We ran HSE06+D3 on Mg2ZnI6 in C2/m (at the lattice parameters of Mg2CdI6) and found that its mean NN distance is 2.901 angstrom and its mean bond length between the Zn site and its 6 nearest neighbours is 2.881 angstrom.
We ran DFT (PBEsol) on LiRuP2O6 in R3 and found that its mean NN distance is 1.655 angstrom, its lattice constant a is 5.280 angstrom and its mean bond length between the P site and its 6 nearest neighbours is 2.335 angstrom.
When Ni3Si in Pm-3m (sheared by +6.75% between the [110] and [001] axes) is calculated with r2SCAN meta-GGA, the mean NN distance is 2.392 angstrom, the minimum distance from Si to its nearest neighbors is 2.392 angstrom and the longest center-to-vertex distance in the Si coordination polyhedron is 2.509 angstrom.
We ran r2SCAN meta-GGA on Y2GeC in R-3m (at the lattice parameters of Y2SnC) and found that its mean NN distance is 2.711 angstrom and its mean bond length between the Ge site and its 12 nearest neighbours is 3.464 angstrom.
We ran r2SCAN meta-GGA on Cs2PbBrI3 in Immm (+1.6% biaxial strain in the (001) plane, other dimensions held) and found that its mean NN distance is 3.337 angstrom, its minimum distance from Br to its nearest neighbors is 3.014 angstrom and its longest center-to-vertex distance in the Br coordination polyhedron is 3.014 angstrom.
We ran r2SCAN meta-GGA on NbWV4 in F-43m (at the lattice parameters of MnWV4) and found that its mean NN distance is 2.593 angstrom and its mean bond length between the Nb site and its 16 nearest neighbours is 2.907 angstrom.
We ran DFT (PBEsol) on ScGaAl2N4 in Cm (-3% uniaxial strain along [001], other dimensions held) and found that its mean NN distance is 1.904 angstrom, its minimum distance from Al to its nearest neighbors is 1.863 angstrom and its longest center-to-vertex distance in the Al coordination polyhedron is 1.932 angstrom.
We ran r2SCAN meta-GGA on In5Al2P4As3 in R3m (at the lattice parameters of Ga5Al2P4As3) and found that its mean NN distance is 2.372 angstrom and its mean bond length between the In site and its 4 nearest neighbours is 2.436 angstrom.
When Sr2TeBr2 in R-3m (+2.25% [0001] uniaxial strain, lateral dimensions fixed) is calculated with HSE06+D3, the mean NN distance is 3.125 angstrom, the minimum distance from Te to its nearest neighbors is 3.332 angstrom and the longest center-to-vertex distance in the Te coordination polyhedron is 3.332 angstrom.
We ran HSE06+D3 on Hf2SnS4Se2 in P-3m1 (+3.6% shear strain between [0001] and [1-100]) and found that its mean NN distance is 2.585 angstrom, its minimum distance from Hf to its nearest neighbors is 2.546 angstrom and its longest center-to-vertex distance in the Hf coordination polyhedron is 2.549 angstrom.
When monoclinic Ag2CO3 (sheared by +0.75% between the [001] and [010] axes) is calculated with r2SCAN meta-GGA, the mean NN distance is 1.597 angstrom, the minimum distance from C to its nearest neighbors is 1.283 angstrom and the longest center-to-vertex distance in the C coordination polyhedron is 1.296 angstrom.
We ran DFT (PBEsol) on PbMgZn2Se2Te2 in Cm (at the lattice parameters of PbZn2CdSe2Te2) and found that its mean NN distance is 2.572 angstrom and its mean bond length between the Mg site and its 3 nearest neighbours is 2.628 angstrom.
We ran r2SCAN meta-GGA on CuAgIn2Se2Te2 in P1 (sheared by +1.5% between the [010] and [100] axes) and found that its mean NN distance is 2.549 angstrom, its minimum distance from In to its nearest neighbors is 2.631 angstrom and its longest center-to-vertex distance in the In coordination polyhedron is 2.825 angstrom.
We ran HSE06+D3 on HfS3 in P21/m (+3.6% shear strain between [100] and [010]) and found that its mean NN distance is 2.312 angstrom, its minimum distance from S to its nearest neighbors is 2.056 angstrom and its longest center-to-vertex distance in the S coordination polyhedron is 2.696 angstrom.
We ran r2SCAN meta-GGA on AuSn2In in I-4m2 (on the lattice of AuAg2In) and found that its mean NN distance is 2.937 angstrom and its mean bond length between the Sn site and its 12 nearest neighbours is 2.962 angstrom.
We ran r2SCAN+D3(BJ) on InS in R3m (on the lattice of InSe) and found that its mean NN distance is 2.565 angstrom and its mean bond length between the S site and its 3 nearest neighbours is 2.565 angstrom.